Calculated properties

r²SCAN+rVV10 run on hydroxylated (0001) surface of wurtzite ZnO with 5.6 bridging OH groups per nm², surface Zn atom (bonded to 3 O, and to C of the adsorbate; 1.1 Å below the adsorbate-free surface's top heavy atom) beside intact adsorbed CO, areal coverage of 0.92 per square nanometer (remark: the slab has an unscreened polarization field; a bond of the surface opens) finished: minimum Zn–O bond length = 1.96 Å, largest bond length d(Zn–O) = 2.05 Å, substrate–adsorbate bond distance d(Zn–C) = 2.08 Å